DFT results

LAK on r2SCAN geometries predicts that a Zn atom (neighbours O at 1.89, 1.89 and 1.98 Å; nearest metal Zn at 2.65 Å; 4.63 Å from the defect) at an O vacancy holding one H (charge 0; as H on metal; the missing O was bonded to 1 In, 1 Ga and 2 Zn; nearest metals Zn at 1.9 Å, Ga at 2.0 Å, In at 2.1 Å, Zn at 2.3 Å and Zn at 3.4 Å) in amorphous indium gallium zinc oxide with an atomic ratio of In:Ga:Zn = 1:1:2 (remark: not checked against measurements; a learned potential made the glass; it may ionize in a larger cell; the isotropic part lacks core polarization; this form is never the stable one in HSE06) has an isotropic value of the ⁶⁷Zn hyperfine A tensor of 69.6 MHz, a smallest-magnitude principal value of the ⁶⁷Zn hyperfine tensor of 61.7 MHz, a principal value of A(⁶⁷Zn) with the second-largest magnitude of 62.9 MHz and a ⁶⁷Zn hyperfine tensor eigenvalue of greatest magnitude of 84.3 MHz.

ωB97X-D3(BJ) predicts that gaseous WOCl4⁺ (doublet, cation of: tetrachlorooxotungsten) has a r(W-O) of 1.649 angstrom, a min. W-Cl distance (centre to ligand) of 2.198 angstrom, a longest W(center)–Cl(ligand) distance of 2.378 angstrom, a smallest Cl–W–Cl bond angle of 64 deg, a widest Cl–W–Cl angle of 144 deg and a smallest angle between W–Cl and W–O bonds at the same W atom of 104 deg.

r2SCAN + a Boltzmann size-effect model gives ScNi₂Si₂ (space group I4/mmm) (single-crystalline, (111) top surface, in-plane current with I ⟂ [11̄0], specularity parameter p = 0 at all surfaces) (remark: not checked against measurements; its bulk resistivity comes from a calculation that missed its lab check) a film resistivity ρ at t = 5 nm, T = 295 K of 17.4 μΩ-cm, a film resistivity ρ at t = 10 nm, T = 295 K of 14.5 μΩ-cm and a film resistivity ρ at t = 20 nm, T = 295 K of 13.0 μΩ-cm.

r2SCAN + SOC + Boltzmann transport with a constant relaxation time gives YRhGe (space group Pnma) (after r2SCAN structural relaxation, unit cell with b < a < c) (remark: the same calculation in r2SCAN missed its lab check on Hall coefficients for a constant mean free path) an ordinary Hall coefficient R0 at 295 K in a weak field parallel to a (negative for electron-like carriers) of 2.77 ×10⁻¹⁰ m³/C, an ordinary Hall coefficient R0 at 295 K in a weak field parallel to b (negative for electron-like carriers) of 2.49 ×10⁻¹⁰ m³/C, a low-field ordinary Hall coefficient RH at 295 K for B ∥ c of -2.89 ×10⁻¹⁰ m³/C and an orientation-averaged normal Hall coefficient at 295 K (low field, negative for n-type conduction) of 0.789 ×10⁻¹⁰ m³/C.

harmonic transition-state theory on rev-vdW-DF2 predicts that the reaction IrF* → Ir* + F* on Si-terminated IrSi(011) (axes b < a < c) (remark: this method missed its lab check on barriers; the saddle has no imaginary mode on a rigid slab; an earlier saddle may be higher) has a log₁₀ of the forward rate constant kf (s⁻¹) at 200 °C of 6.4, a log₁₀ of the forward rate constant kf (s⁻¹) at 300 °C of 7.3, a log₁₀ of the forward rate constant kf (s⁻¹) at 400 °C of 8.0 and a log10 of the reverse rate constant in s⁻¹ at 300 °C, per site at unit coverages of -1.2.

LAK on r2SCAN geometries gives a Zn atom (bonded to 4 O; 3.07 Å from the defect) at an O vacancy holding one H (charge -1; as H on metal; the missing O was bonded to 2 In, 1 Ga and 1 Zn; nearest metals Zn at 1.6 Å, Ga at 2.2 Å, In at 2.4 Å, Ga at 3.1 Å and In at 3.3 Å) in am-InGaZnO₄ (remark: such values missed their lab check; a learned potential made the glass; metals trap two of the electrons, and in HSE06 such forms are almost never as stable as charge +1; the sign means little, as η is near 1) a nuclear quadrupole coupling constant C_Q of ⁶⁷Zn of -20.2 MHz.

rev-vdW-DF2//r2SCAN+rVV10 predicts that a full inhibitor layer of butanoic acid (bound by nPrCOOH + OH* → C4H7O2* + H2O) on amorphous SiO₂ surface with an OH density of 4.1 nm⁻² (1.45 nm² slab cell, inhibitor loading 3.4 molecules/nm²) (remark: r2SCAN+rVV10 missed its lab check on layers' densities and losses; one patch of a glass that a learned potential made; the slab has a lower form) has a total reaction energy of the layer divided by its number of molecules of 0.01 eV and an energy change on re-adsorption of the most loosely bound inhibitor molecule of 0.01 eV.

transition-state theory on optB88-vdW//r2SCAN+rVV10 predicts that the reaction AcOH → OAc* + H* (by O-H scission; AcOH = acetic acid) on disordered RuO₂ on Ru(0001) with an OH density of 3.8 nm⁻² (ruthenium native-oxide model) (10 Pa gas pressure, 1.57 nm² cell) (remark: r2SCAN+rVV10 missed its lab check on sticking probabilities; a lower path may exist; its electronic state is in doubt; one patch of a glass that a learned potential made; the product can fall back, so it assumes a further step that takes 1 s; the saddle may be that of another motion; with estimated vibrations) has a log₁₀ of the net reaction rate per surface site (s⁻¹) at 150 °C, side reactions ignored of 0.2, a log₁₀ of the net reaction rate per surface site (s⁻¹) at 250 °C, side reactions ignored of -0.9, a log₁₀ of the net reaction rate per surface site (s⁻¹) at 350 °C, side reactions ignored of -2.9 and a log₁₀ of the net reaction rate per surface site (s⁻¹) at 450 °C, side reactions ignored of -4.4.

CCSD(T)//ωB97X-D3(BJ) predicts that the gas-phase ion-pair formation e⁻ + ZrCpMe2 → ZrCpMe⁺ + CH3⁻ + e⁻ (remark: not checked against measurements) has a reaction threshold energy from thermochemistry at 0 K of 8.76 eV.

PBEsol (partly with r2SCAN force constants) + T-matrix and Boltzmann transport predicts that a H_C center in cubic diamond (C) (defect charge -1, 2S = 2, H in a relaxed off-centre position, n_def = 1×10²⁰ cm⁻³, phonon-carrier scattering not included) (remark: the same calculation in r2SCAN missed its lab check on dopants that give free carriers; leaves out scattering by the defect's spin or reorientation; from a small supercell, whose images affect the defect strongly) has a suppression of the phonon thermal conductivity at 300 K of 65 % and an added lattice thermal resistivity Δ(1/κL) at 300 K of 0.79 m K/kW.

PBE0-D3(BJ) on r2SCAN+rVV10 geometries gives the reaction Si-O + CH3OH → Si-OCH3 + H-O of one molecule with one Si-O bond in OSG (SiCOH) with two methyl groups per three Si atoms (modeled as Si₂₇C₁₈O₄₅H₅₄) (averaged over 3 representative bonds) (remark: the same calculation in r2SCAN+rVV10 missed its lab check on reaction energies; the glass is a bond-switching model) an energy change on reaction, starting from the free gas and the gas-free glass (negative when favoured) of 0.14 eV.

DFT (r2SCAN) predicts that a neutral Mo vacancy in MoSi2 (space group I4/mmm) (remark: not checked against measurements; may not be converged with the cell's size) has a defect formation energy with the Mo chemical potential set to bulk Mo of 3.99 eV.

optB88-vdW//rev-vdW-DF2 gives the elementary step CH₂C* → CHC* + H* at the Co/Si-terminated (110) surface of CoSi₂ (remark: not checked against measurements) a ΔE_rxn (species adsorbed separately) of 0.56 eV.

transition-state theory on optB88-vdW//r2SCAN+rVV10 predicts that the reaction NH2* + OctSH → C8H17S* + NH3 (OctSH = 1-octanethiol) on amorphous Si₃N₄ with 4.3×10¹⁴ cm⁻² NH₂ and 4.3×10¹⁴ cm⁻² NH (10 Pa gas pressure, 2.33 nm² cell) (remark: r2SCAN+rVV10 missed its lab check on sticking probabilities; its edge-sharing tetrahedra may be unusually reactive; one patch of a glass that a learned potential made; the slab has a lower form) has an activation energy of the reaction from the adsorbed state, from the local Arrhenius slope at 250 °C of 1.14 eV, a log10 of the rate constant from the adsorbed state in s⁻¹ at 250 °C of 0.8, a log10 of the reverse rate constant in s⁻¹ at 250 °C of 1.1 and a log10 of the fraction of impinging molecules that react at 250 °C of -7.5.

DFT (r2SCAN) predicts that the H-decorated (112̄1)[11̄00] symmetric tilt grain boundary in hcp Ru (interstitial, 4.77 solute atoms/nm²) (remark: the solute's site lies off the boundary plane) has a minimum H-Ru internuclear distance of 1.84 angstrom, a Bader charge on the hydrogen solute of -0.22 e and an expansion normal to the boundary relative to the clean boundary of 0.07 angstrom.

a collision-limit estimate on r2SCAN-D4//PBE0-D3(BJ) gives the gas-phase reaction SEt → S + Et (remark: not checked against measurements) a log10 k∞ (s⁻¹), upper bound, 200 °C of -15.1, a log10 k∞ (s⁻¹), upper bound, 300 °C of -9.5 and a log10 k∞ (s⁻¹), upper bound, 400 °C of -5.5.

ωB97M-V//ωB97X-D3(BJ) predicts that the gas-phase dissociative ionization e⁻ + Ru(EtCp)Et(CO)2 → RuEt(CO)2⁺ + EtCp + 2 e⁻ (remark: not checked against measurements) has a reaction threshold energy from thermochemistry at 0 K of 10.73 eV.

rev-vdW-DF2 gives the reaction Al(N(CH3)2)(CH3)* → Al(CH3)* + N(CH3)2* on Mo(110) (remark: this method puts whole depositions too far uphill) a ΔE_rxn (species adsorbed separately) of -0.22 eV.

r2SCAN on r2SCAN+rVV10 geometries predicts that a pair of Mg and Hf atoms, each substituting for Al, at the 180° domain wall on the (101̄0) plane of wurtzite AlN (zigzag inversion domain boundary (IDB*), charge state q = 0, defect at fractional coordinates (0.333, 0.667, 0) and (-0.333, 0.333, -0.5) of the non-polar parent cell, one defect per 93 Å² of wall, planar wall motion) (remark: not checked against measurements) has a ΔE_barrier for the DW to pass the defect, overall, easier direction of 3.158 eV, an overall DW propagation barrier across the defect site (harder direction) of 3.248 eV and a barrier to domain-wall motion in the defect-free reference, same wall area of 3.110 eV.

r2SCAN+rVV10 predicts that a regular Si-O bond near the interface of HfO2/SiO2 on Si0.75Ge0.25(001) strained to Si (0.5 Å into the amorphous SiO2 from interface 1, the upper (001) face of Si0.75Ge0.25 against SiO2, total charge 0, reaction: Si-O + H2O → Si-OH + H-O) (remark: one path at one site in one model; the end differs between HSE06 and r2SCAN; not checked against measurements) has an EFS relative to neutral site + H₂O(g) of 0.16 eV.

LAK + Boltzmann transport with a constant relaxation time predicts that Mo₂IrB₂ (space group Pnnm) (r2SCAN cell and atomic positions, with b > a > c) (remark: the same calculation in r2SCAN missed its lab check on Hall coefficients for a constant mean free path; the mean Hall coefficient's sign depends on the scattering that is assumed) has an ordinary Hall coefficient R0 at 295 K in a weak field parallel to a (negative for electron-like carriers) of -2.81 ×10⁻¹⁰ m³/C, an ordinary Hall coefficient R0 at 295 K in a weak field parallel to b (negative for electron-like carriers) of -5.61 ×10⁻¹⁰ m³/C, a low-field ordinary Hall coefficient RH at 295 K for B ∥ c of 2.86 ×10⁻¹⁰ m³/C and an orientation-averaged normal Hall coefficient at 295 K (low field, negative for n-type conduction) of -1.85 ×10⁻¹⁰ m³/C.

DFT (r2SCAN) gives the vacancy-type Frank partial dislocation in BP (space group F4̄3m) (Burgers vector 1/3⟨111⟩, line along ⟨110⟩, fault plane (111), core structure: 5/7 ring, with every atom fourfold, dipole array with cores 13 Å apart) (remark: not checked against measurements; the cell has little or no gap, so it may not be converged) a d_min(B-P) at the P core of 1.85 angstrom, a d_max(B–P) at the P core of 2.27 angstrom, a d_min(P-P) at the P core of 2.14 angstrom and a length of the most extended phosphorus–phosphorus bond at the phosphorus core of 2.34 angstrom.

optB88-vdW//rev-vdW-DF2 predicts that Rh(CH₂CHCH₂)₃* on H-precovered Rh(111), 12.7 H nm⁻² (cell cross-section 1.57 nm^2) (remark: the same calculation in rev-vdW-DF2 missed its lab check on clean surfaces; it may split as it lands) has a change in adsorption energy relative to the clean surface (positive = weaker binding) of 0.17 eV.

B3LYP-D4/C-PCM predicts that the fifth intermediate in the aqueous cleavage of the Si-N bond of Si(NH2)2F-NHSiH3 (a cluster model of silicon nitride) by H2O2 (keeping its O-O bond) (3 further explicit waters, etchant at 1 mol/L, associative path; at this point: adduct) has a Si–N_LG distance (LG: leaving group) of 1.785 angstrom.

transition-state theory on rev-vdW-DF2//r2SCAN+rVV10 gives the reaction O-H* + MoO2Cl2 → O-MoO2Cl* + HCl on Si(100)(2×1) saturated with one OH/H pair per dimer (all OH on one side of the row) (10 Pa gas pressure, 1.18 nm² cell) (remark: this method missed its lab check on sticking probabilities) an activation energy of the reaction from the adsorbed state, from the local Arrhenius slope at 250 °C of 0.56 eV, a log10 of the rate constant from the adsorbed state in s⁻¹ at 250 °C of 7.4, a log10 of the reverse rate constant in s⁻¹ at 250 °C of 10.8 and a log10 of the fraction of impinging molecules that react at 250 °C of -3.7.

ωB97M-V//ωB97X-D3(BJ) predicts that gaseous WO⁺ (cation of: tungsten monoxide) has a GS spin multiplicity of 4.

rev-vdW-DF2 gives F atom transfer from adsorbed PF₂ to the Si-terminated Mo₃Si(110) surface, leaving PF* (remark: this method missed its lab check) an Ea from the adsorbed reactant of 0.30 eV.

rev-vdW-DF2 predicts that the dissociation step *Al(CH₃)Cl₂ → *AlCl₂ + *CH₃ on the (110) facet of CoAl terminated by both Al and Co has an Al-C bond length in the transition state (breaking bond) of 2.26 angstrom, an abs(ν_imag) at the TS, rigid slab of 128 cm-1, a q_ads(TS), net Bader charge of -0.14 e and a ΔZPE‡ (forward) of -0.03 eV.

TASK predicts that a Ga vacancy with 2 added H near the amorphous HfO₂/amorphous InGa₃Zn₂O₈ interface (d_int = 3.0 Å (in a-InGa₃Zn₂O₈, from interface #1)) (remark: one site in one model; a metastable level in HSE06; the glass itself may hold the carrier; includes a wider rearrangement of the stack; the same calculation in HSE06 missed its lab check) has a (0/-1) charge transition level above the a-InGa₃Zn₂O₈ VBM of 0.25 eV.

rev-vdW-DF2 gives the reaction AlH(CH3)2Cl* → AlH(CH3)Cl* + CH3* on Al-terminated RuAl(100) (remark: this method missed its lab check; a lower path, on which other bonds change too, may exist) an Ea from the adsorbed reactant of 1.38 eV.

rev-vdW-DF2 predicts that Mg/θ-TaN(0001) (single adatom, clean Ta-terminated surface) has a closest Ta separation at the diffusion saddle point (lowest-barrier hop) of 2.83 angstrom, a zTS − z_top(clean) for the lowest-barrier hop of 2.37 angstrom, a QTAIM (Bader) charge at the saddle point of the lowest-barrier hop of 0.95 e and a Hirshfeld spin moment (absolute value) of the diffusing adatom at the top of the lowest hopping barrier of 0.00 μB.

DFT (r2SCAN) gives H_O (one H on an O site) in amorphous In-Ga-Zn oxide with In:Ga:Zn = 2:1:1 (charge state -1, H bonded to In (1.73 Å), closest O 2.47 Å away from H) (remark: a learned potential made the glass; this method's wavenumbers just missed their lab check) a highest H vibrational frequency in the harmonic approximation of 1746 cm-1 and a QTAIM charge of H of -0.34 e.